Simulation summary

crystal, theory, SOC-induced band gap narrowing (HSE06) [eV]
laitakarite (Bi4Se3), HSE06 with spin-orbit coupling, 0.00